First-principles data

C on Te's site in ZnTe (space group F-43m) (charge -2, no free-carrier scattering) was studied in r2SCAN + T-matrix and Boltzmann transport (remark: this method missed its lab check on dopants that give free carriers; the defect's scattering is probably a little low), where its threshold defect concentration (lowering the lattice thermal conductivity at 300 K by 10%) equals 1.6e+19 cm⁻³ and its threshold defect concentration (lowering the lattice thermal conductivity at 300 K by 50%) equals 2.3e+20 cm⁻³.

Within HSE06 (partly with r2SCAN force constants) + T-matrix and Boltzmann transport, a niobium-on-gallium substitution (Nb_Ga) in monoclinic gallium sesquioxide (Ga_oct site, q = +1, 1 unpaired electron, phonon–free-carrier scattering neglected, directional average) (remark: the same calculation in r2SCAN missed its lab check on dopants that give free carriers; the defect's scattering is probably a little low; leaves out scattering by the defect's spin or reorientation) is found to have a threshold defect concentration (lowering the lattice thermal conductivity at 300 K by 10%) of 1.5e+20 cm⁻³.

Within PBEsol (partly with r2SCAN force constants) + T-matrix and Boltzmann transport, Na on In's site in ZnInGaO4 (space group R3m) (ordered model, neutral, averaged over directions) (remark: the same calculation in r2SCAN missed its lab check; the real, disordered material conducts heat much less well) is found to have a threshold defect concentration (lowering the lattice thermal conductivity at 300 K by 10%) of 1.6e+19 cm⁻³ and a threshold defect concentration (lowering the lattice thermal conductivity at 300 K by 50%) of 2.6e+20 cm⁻³.

A manganese-on-gallium substitution (Mn_Ga) in zinc-blende gallium(III) antimonide (space group F-43m) (defect charge -1, spin moment 5 μB, phonon-electron scattering not included) was studied in r2SCAN + T-matrix and Boltzmann transport (remark: this method missed its lab check on dopants that give free carriers; the defect's scattering is probably a little low; leaves out scattering by the defect's spin or reorientation), where its threshold defect concentration (lowering the lattice thermal conductivity at 300 K by 10%) equals 1.2e+19 cm⁻³ and its threshold defect concentration (lowering the lattice thermal conductivity at 300 K by 50%) equals 2e+20 cm⁻³.